Simulation summary

Calculations on the AlAs (110)/CaSnF6 (01-12) interface with r2SCAN+rVV10 with HSE06 band edges yield a band offset VBM(AlAs) − VBM(CaSnF6) of 6.36 eV and a band offset CBM(AlAs) − CBM(CaSnF6) of 0.373 eV.